DFT results

compound	symmetry	theory	average nearest-neighbor distance at the 10-coordinate Pd site [Å]
CoPd3GeSi3	Pm	DFT (r2SCAN)	2.659